Simulation summary

When K6Ge2O7 (P21/c) is calculated with r²SCAN shifted to the HSE06 gap, the optical absorption edge at 1 μm⁻¹ (direct transitions only) is 5.37 eV, the calculated E_onset − Eg is 0.47 eV, the optical absorption edge at 10 μm⁻¹ (direct transitions only) is 5.91 eV, the optical absorption coefficient for vertical transitions at a wavelength of 589 nm is 0.00 per μm and the ideal solar cell efficiency for a 0.5 μm thick absorber with direct absorption only is 0.0 %.

When C9H9BrCuN5 (P-1, no. 2) is calculated with r²SCAN+rVV10 shifted to the HSE06 gap, the optical absorption edge at 1 μm⁻¹ (direct transitions only) is 3.87 eV, the calculated E_onset − Eg is 0.28 eV, the optical absorption edge at 10 μm⁻¹ (direct transitions only) is 4.61 eV, the optical absorption coefficient for vertical transitions at a wavelength of 589 nm is 0.00 per μm and the ideal solar cell efficiency for a 0.5 μm thick absorber with direct absorption only is 0.3 %.

We ran r²SCAN+rVV10 shifted to the HSE06 gap on TlSbO3 (P6322, no. 182) and found that its optical absorption edge at 1 μm⁻¹ (direct transitions only) is 3.50 eV, its calculated E_onset − Eg is 0.27 eV, its optical absorption edge at 10 μm⁻¹ (direct transitions only) is 3.78 eV, its optical absorption coefficient for vertical transitions at a wavelength of 589 nm is 0.00 per μm and its ideal solar cell efficiency for a 0.5 μm thick absorber with direct absorption only is 1.2 %.

When KClO3 phase II (R3m) is calculated with r²SCAN shifted to the HSE06 gap, the optical absorption edge at 1 μm⁻¹ (direct transitions only) is 6.75 eV, the calculated E_onset − Eg is 0.00 eV, the optical absorption edge at 10 μm⁻¹ (direct transitions only) is 7.03 eV, the optical absorption coefficient for vertical transitions at a wavelength of 589 nm is 0.00 per μm and the ideal solar cell efficiency for a 0.5 μm thick absorber with direct absorption only is 0.0 %.

When C8H4F4N2O4 (C2/c, no. 15) is calculated with r²SCAN+rVV10 shifted to the HSE06 gap, the optical absorption edge at 1 μm⁻¹ (direct transitions only) is 4.02 eV, the calculated E_onset − Eg is 0.08 eV, the optical absorption edge at 10 μm⁻¹ (direct transitions only) is 5.05 eV, the optical absorption coefficient for vertical transitions at a wavelength of 589 nm is 0.00 per μm and the ideal solar cell efficiency for a 0.5 μm thick absorber with direct absorption only is 0.0 %.

We ran r²SCAN shifted to the HSE06 gap on LiMg2TcN4 (Pmn21) and found that its optical absorption edge at 1 μm⁻¹ (direct transitions only) is 3.26 eV, its calculated E_onset − Eg is 0.09 eV, its optical absorption edge at 10 μm⁻¹ (direct transitions only) is 3.31 eV, its optical absorption coefficient for vertical transitions at a wavelength of 589 nm is 0.00 per μm and its ideal solar cell efficiency for a 0.5 μm thick absorber with direct absorption only is 2.4 %.

When cadmium dolomite (MgCd(CO3)2) is calculated with r²SCAN shifted to the HSE06 gap, the optical absorption edge at 1 μm⁻¹ (direct transitions only) is 6.51 eV, the calculated E_onset − Eg is 0.81 eV, the optical absorption edge at 10 μm⁻¹ (direct transitions only) is 7.02 eV, the optical absorption coefficient for vertical transitions at a wavelength of 589 nm is 0.00 per μm and the ideal solar cell efficiency for a 0.5 μm thick absorber with direct absorption only is 0.0 %.

When Na2Sm2Ti3O10 (I4/mmm, no. 139) is calculated with r²SCAN shifted to the HSE06 gap (remark: 4f levels left out), the optical absorption edge at 1 μm⁻¹ (direct transitions only) is 4.61 eV, the calculated E_onset − Eg is 0.96 eV, the optical absorption edge at 10 μm⁻¹ (direct transitions only) is 5.07 eV, the optical absorption coefficient for vertical transitions at a wavelength of 589 nm is 0.00 per μm and the ideal solar cell efficiency for a 0.5 μm thick absorber with direct absorption only is 0.0 %.

When MgSeO4 (magnesium selenate) (Cmcm, no. 63) is calculated with r²SCAN shifted to the HSE06 gap, the optical absorption edge at 1 μm⁻¹ (direct transitions only) is 5.78 eV, the calculated E_onset − Eg is 0.44 eV, the optical absorption edge at 10 μm⁻¹ (direct transitions only) is 6.61 eV, the optical absorption coefficient for vertical transitions at a wavelength of 589 nm is 0.00 per μm and the ideal solar cell efficiency for a 0.5 μm thick absorber with direct absorption only is 0.0 %.

We ran r²SCAN+U shifted to the HSE06 gap on MgGaCrO4 (P4122) and found that its optical absorption edge at 1 μm⁻¹ (direct transitions only) is 5.02 eV, its calculated E_onset − Eg is 0.24 eV, its optical absorption edge at 10 μm⁻¹ (direct transitions only) is 6.03 eV, its optical absorption coefficient for vertical transitions at a wavelength of 589 nm is 0.00 per μm and its ideal solar cell efficiency for a 0.5 μm thick absorber with direct absorption only is 0.0 %.

We ran r²SCAN+U shifted to the HSE06 gap on MgFeSiO4 olivine and found that its optical absorption edge at 1 μm⁻¹ (direct transitions only) is 5.30 eV, its calculated E_onset − Eg is 1.76 eV, its optical absorption edge at 10 μm⁻¹ (direct transitions only) is 5.98 eV, its optical absorption coefficient for vertical transitions at a wavelength of 589 nm is 0.00 per μm and its ideal solar cell efficiency for a 0.5 μm thick absorber with direct absorption only is 0.0 %.

When Rb2HgCl4 (P21/m, no. 11) is calculated with r²SCAN+rVV10 shifted to the HSE06 gap, the optical absorption edge at 1 μm⁻¹ (direct transitions only) is 4.12 eV, the calculated E_onset − Eg is 0.03 eV, the optical absorption edge at 10 μm⁻¹ (direct transitions only) is 4.62 eV, the optical absorption coefficient for vertical transitions at a wavelength of 589 nm is 0.00 per μm and the ideal solar cell efficiency for a 0.5 μm thick absorber with direct absorption only is 0.0 %.